First-principles data

- TiSi in Pnma, Be on Ti's site, rich limits set by the pure elements or spontaneous vacancies, ignoring other compounds: optB86b-vdW on r²SCAN geometries (remark: not checked against measurements) heat of solution of bulk beryllium at the Ti-rich limit 3.25 eV, heat of solution of bulk beryllium at the Si-rich limit 1.71 eV
- cubic ruthenium monoaluminide in No. 221, Nb(Al) center, Δμi ≤ 0 and vacancy E_f ≥ 0 as the only bounds on the rich limits, no limits from other compounds: r2SCAN meta-GGA (remark: not checked against measurements) heat of solution of bulk niobium at the Ru-rich limit -1.65 eV, heat of solution of bulk niobium at the Al-rich limit -0.23 eV
- OsAl in Pm-3m, Sc on Al's site, rich limits set by the pure elements or spontaneous vacancies, ignoring other compounds: PBEsol on r²SCAN geometries (remark: not checked against measurements) heat of solution of bulk scandium at the Os-rich limit -0.56 eV, heat of solution of bulk scandium at the Al-rich limit 0.15 eV
- cubic RuTi in No. 221, Mg(Ru) center, Δμi ≤ 0 and vacancy E_f ≥ 0 as the only bounds on the rich limits, no limits from other compounds: RPBE on r²SCAN geometries (remark: not checked against measurements) heat of solution of bulk magnesium at the Ru-rich limit 2.12 eV, heat of solution of bulk magnesium at the Ti-rich limit 0.64 eV
- hexagonal tungsten monocarbide in No. 187, Pt(C) center, Δμi ≤ 0 and vacancy E_f ≥ 0 as the only bounds on the rich limits, no limits from other compounds: RPBE on r²SCAN geometries (remark: not checked against measurements) heat of solution of bulk platinum at the W-rich limit 7.52 eV, heat of solution of bulk platinum at the C-rich limit 7.93 eV
- cubic nickel disilicide in No. 225, Nb(Si) center, Δμi ≤ 0 and vacancy E_f ≥ 0 as the only bounds on the rich limits, no limits from other compounds: r2SCAN meta-GGA (remark: not checked against measurements) heat of solution of bulk niobium at the Ni-rich limit 0.46 eV, heat of solution of bulk niobium at the Si-rich limit 0.63 eV
- added Rh atom in a-GeSe₂, charge state q = 0, lowest-energy site per supercell, averaged over supercells: r2SCAN meta-GGA (remark: not checked against measurements; a learned potential made the glass; the guest binds to a flaw of the glass in some cells; an electronic state is unsure) incorporation energy with respect to bulk Rh -0.76 eV, E_sol (ref. free Rh atom) -6.17 eV
- trigonal niobium subnitride in No. 162, Sb(Nb) center, Δμi ≤ 0 and vacancy E_f ≥ 0 as the only bounds on the rich limits, no limits from other compounds: r2SCAN meta-GGA (remark: not checked against measurements) heat of solution of bulk antimony at the Nb-rich limit 3.90 eV, heat of solution of bulk antimony at the N-rich limit 2.32 eV